First-principles data

Compound & Symmetry & Theory & Heat of formation [eV atom⁻¹] \\
\hline
TlYCdTe₃ & Cmcm & DFT-r2SCAN & -0.99 \\